Simulation summary

As1 Cl1 Se1, V_{Cl}^× center in a sheet, 36-atom supercell, referenced to the pure elements by DFT-PBEsol -> ΔEf 1.97 eV
Cd4 Mg2 S3 Se3 [No. 156], V_{Se}^× center (next to 3 Cd and 1 Mg), 48-atom supercell, referenced to the pure elements by optB86b-vdW (remark: doubtful: it includes the strain energy of another functional's geometry) -> ΔEf 2.63 eV
Ga1 Ru4 Y5 [No. 123], V_{Y}^× center (14-fold site), 40-atom supercell, referenced to the pure elements by DFT-r2SCAN (remark: doubtful: a label or description may not fit the structure that was computed) -> ΔEf 3.38 eV
Cu4Ga3AlSe8 [P1], neutral Se vacancy (site 4 of 8), 32-atom cell, from the pure elements by DFT-PBEsol -> ΔEf 2.87 eV
In2 Li2 S6 Si1 [No. 9], V_{S}^× center (site 6 of 6), 44-atom supercell, referenced to the pure elements by MS-PBEl (remark: doubtful: it includes the strain energy of another functional's geometry) -> ΔEf 2.09 eV
Pd1 Sn3 Sr1 [No. 107], V_{Sn}^× center (9-fold site), 25-atom supercell, referenced to the pure elements by optB86b-vdW (remark: doubtful: it includes the strain energy of another functional's geometry) -> ΔEf 1.35 eV
Al1 Co1 Fe1 [No. 156], Al_{Co}^× center (14-fold site), 36-atom supercell, referenced to the pure elements by DFT-r2SCAN -> ΔEf 0.30 eV
Hf2TaPt9 [P4/mmm], neutral Pt vacancy (site 2 of 4), 24-atom cell, from the pure elements by SevenNet-0 (machine-learned potential) -> ΔEf 1.49 eV